Computed values

bare (111) surface of cubic bixbyite In₂O₃, C atom (bonded to O and 2 C) of intact adsorbed acetylacetone (enol), 0.56 nm⁻² coverage / HSE06 ΔSCF on r2SCAN+rVV10 geometries (remark: not checked against measurements; at best metastable, as a reacted form is lower) / core-level C 1s binding-energy shift (relative to C bonded to O and 2 C in gaseous Hacac, 1.25, 1.43 and 1.50 Å from its heavy neighbours): -1.93 eV
bare Ru(0001), C atom (bonded to H, 2 C and Co, and to Ru of the surface; one of 4 alike) of intact adsorbed CoCp2, coverage 0.99 per nm² / r2SCAN ΔSCF on r2SCAN+rVV10 geometries (remark: not checked against measurements; may be in another magnetic state) / core-level C 1s binding-energy shift (relative to C bonded to 4 H in gaseous CH4, after adding the adsorbate-free surface's work function): -1.39 eV / initial-state part of the C 1s shift (relative to C bonded to 4 H in gaseous CH4, after adding the adsorbate-free surface's work function): 3.40 eV / final-state (screening) part of the C 1s shift (relative to C bonded to 4 H in gaseous CH4, after adding the adsorbate-free surface's work function): -4.79 eV
clean TiN(100) surface, C atom (bonded to H, 2 C and Ru; one of 5 alike) of intact adsorbed RuCpEt(CO)2, 0.86 nm⁻² coverage / RPBE ΔSCF on r2SCAN+rVV10 geometries (remark: not checked against measurements; the hole is probably overscreened in this small cell; a charge-transfer final state, so the main line may lie higher) / core-level C 1s binding-energy shift (relative to C bonded to H, 2 C and Ru in gaseous RuCpEt(CO)2, after adding the adsorbate-free surface's work function): -2.51 eV
clean AlN(101̄0) surface, C atom (in C9H24HfN3; bonded to 3 H and C; one of 3 alike) of reacted Hf(NEtMe)4 (split into C9H24HfN3 (on Al and N) and C3H8N (on Al)), 0.59 nm⁻² coverage / HSE06 ΔSCF on r2SCAN+rVV10 geometries (remark: not checked against measurements; other products may be lower) / core-level C 1s binding-energy shift (relative to C bonded to 3 H and C in gaseous Hf(NEtMe)4): 0.03 eV
Si(100)-2×1 surface saturated with H–Si–Si–OH dimers, all oriented the same way within a row, C atom (in C2H6Ga; bonded to 3 H and Ga; one of 2 alike) of the adsorbed product of the step O-H* + GaMe3 → O-GaMe2* + CH4, 0.85 nm⁻² coverage / HSE06 ΔSCF on r2SCAN+rVV10 geometries (remark: not checked against measurements; the surface is metastable, as it has a lower form; the product may have lower forms) / core-level C 1s binding-energy shift (relative to C bonded to 3 H and Ga in gaseous GaMe3): -1.23 eV
bare Cu(111) surface, C atom (bonded to 3 H and Si; one of 3 alike) of intact adsorbed trimethyl(pyrrolidino)silane, 0.67 nm⁻² coverage / RPBE ΔSCF on r2SCAN+rVV10 geometries (remark: not checked against measurements) / core-level C 1s binding-energy shift (relative to C bonded to 3 H and Si in gaseous SiMe3(NC4H8), after adding the adsorbate-free surface's work function): -0.93 eV
distorted cubic TaN(100) without adsorbates, C atom (bonded to H and 2 C, and to Ta of the surface; C-C 1.36 to 1.47 Å, C-surface Ta 2.85 Å; one of 2 alike) of intact adsorbed MgCp2, 0.65 nm⁻² coverage / PBEsol ΔSCF on r2SCAN+rVV10 geometries (remark: not checked against measurements; the thin slab distorts; the surface is metastable, as it has a lower form; partly dissociated, with a bond stretched by over 18%; the slab is probably too thin, so it may be 0.4 eV off) / core-level C 1s binding-energy shift (relative to C bonded to H, 2 C and Mg in gaseous MgCp2, after adding the adsorbate-free surface's work function): -2.01 eV
clean (110) face of TiO₂ in the rutile structure, C atom (in C6H18HfN3; bonded to 3 H and N; one of 6 alike) of the adsorbed product of the step Hf(NMe2)4 → Hf(NMe2)3* + NMe2*, 0.87 nm⁻² coverage / HSE06 ΔSCF on r2SCAN+rVV10 geometries (remark: not checked against measurements; the product may have lower forms) / core-level C 1s binding-energy shift (relative to C bonded to 3 H and N in gaseous Hf(NMe2)4, a mean over 8 such atoms): -0.02 eV
bare Mo(110), C atom (bonded to H and 2 C, and to 3 Mo of the surface; one of 2 alike) of intact adsorbed Mo(C6H6)2, coverage 0.89 per nm² / RPBE ΔSCF on r2SCAN+rVV10 geometries (remark: not checked against measurements; partly dissociated, with a bond stretched by over 18%) / core-level C 1s binding-energy shift (relative to C bonded to H, 2 C and Mo in gaseous Mo(C6H6)2, after adding the adsorbate-free surface's work function): -0.97 eV
a-Si₃N₄ with 4.3 NH₂ sites and 4.3 NH sites per nm² of surface, C atom (in a molecule with no bond to the surface; bonded to 3 H and C) of intact adsorbed acetic acid, 0.86 nm⁻² coverage / PBEsol ΔSCF on r2SCAN+rVV10 geometries (remark: not checked against measurements; one small patch, and a learned potential made the glass; the surface is metastable, as it has a lower form) / core-level C 1s binding-energy shift (relative to C bonded to 3 H and C in gaseous AcOH): -2.19 eV
bare Ir(111) surface, C atom (bonded to 3 H and C; one of 2 alike) of intact adsorbed HNEt2, 0.98 nm⁻² coverage / r2SCAN ΔSCF on r2SCAN+rVV10 geometries (remark: not checked against measurements) / core-level C 1s binding-energy shift (relative to C bonded to 3 H and C in gaseous HNEt2, after adding the adsorbate-free surface's work function): -0.52 eV / initial-state part of the C 1s shift (relative to C bonded to 3 H and C in gaseous HNEt2, after adding the adsorbate-free surface's work function): 1.70 eV / final-state (screening) part of the C 1s shift (relative to C bonded to 3 H and C in gaseous HNEt2, after adding the adsorbate-free surface's work function): -2.22 eV
(OH + H)/Si₀.₅Ge₀.₅(100) (Si–OH and Ge–H on each dimer, alternate sides of the row), C atom (in C4H10Al; bonded to 2 H, C and Al; one of 2 alike) of reacted AlEt3 (split into C4H11AlO (with OH from the slab, with no bond to the surface) and C2H5 (on Si)), 0.82 nm⁻² coverage / HSE06 ΔSCF on r2SCAN+rVV10 geometries (remark: not checked against measurements; one random arrangement of the alloy; other products may be lower) / core-level C 1s binding-energy shift (relative to C bonded to 2 H, C and Al in gaseous AlEt3): -0.76 eV
pristine p(2×2)-reconstructed Ge(100) with buckled dimers, C atom (bonded to H and 2 C; one of 4 alike) of intact adsorbed benzene, 0.78 nm⁻² coverage / r2SCAN ΔSCF on r2SCAN+rVV10 geometries (remark: not checked against measurements) / core-level C 1s binding-energy shift (relative to C bonded to H and 2 C in gaseous C6H6): -1.54 eV / initial-state part of the C 1s shift (relative to C bonded to H and 2 C in gaseous C6H6): 0.59 eV / final-state (screening) part of the C 1s shift (relative to C bonded to H and 2 C in gaseous C6H6): -2.13 eV
(101) surface of α-cristobalite SiO₂ with a single-silanol density of 4.9 nm⁻², C atom (bonded to H, 2 C and Ga; one of 3 alike) of intact adsorbed Ga(iPr)3, 0.61 nm⁻² coverage / PBEsol ΔSCF on r2SCAN+rVV10 geometries (remark: not checked against measurements) / core-level C 1s binding-energy shift (relative to C bonded to H, 2 C and Ga in gaseous Ga(iPr)3): -0.67 eV
bare Ti(0001), C atom (in C6H5CoO; bonded to H, 2 C and Co; one of 4 alike) of the adsorbed product of the step CoCp(CO)2 → Co(C5H5)(CO)* + CO*, coverage 0.84 per nm² / PBEsol ΔSCF on r2SCAN+rVV10 geometries (remark: not checked against measurements; the product may have lower forms) / core-level C 1s binding-energy shift (relative to C bonded to H, 2 C and Co in gaseous CoCp(CO)2, after adding the adsorbate-free surface's work function): -1.92 eV
a-HfO₂ functionalized with OH at 6.7 groups/nm², C atom (bonded to 3 H and B; one of 3 alike) of intact adsorbed BMe3, 0.84 nm⁻² coverage / PBEsol ΔSCF on r2SCAN+rVV10 geometries (remark: not checked against measurements; one small patch, and a learned potential made the glass) / core-level C 1s binding-energy shift (relative to C bonded to 3 H and B in gaseous BMe3): -2.45 eV